ScInAl2N4 [#166] (biaxially strained by -3.6% in the (0001) plane) was studied in PET-OMAD-S (machine-learned potential), where its total energy per atom referenced to zero strain equals 46.70 meV atom⁻¹ and its ⟨σ∥⟩ (tension positive) equals -22.05 GPa.